HSE06 run on SnCd4GeO8 (space group C2/m) finished: shortest Ge nearest-neighbour distance = 1.857 Å, largest Ge–ligand distance in the first coordination shell = 2.003 Å
r2SCAN run on W3SiGe5 (space group C2) finished: shortest Ge nearest-neighbour distance = 2.606 Å, largest Ge–ligand distance in the first coordination shell = 2.787 Å
r2SCAN run on Si6CSn2Ge3 (space group C2) finished: shortest Ge nearest-neighbour distance = 2.350 Å, largest Ge–ligand distance in the first coordination shell = 2.526 Å
r2SCAN run on AuGeAs2 (space group C2/m) finished: shortest Ge nearest-neighbour distance = 2.766 Å, largest Ge–ligand distance in the first coordination shell = 2.788 Å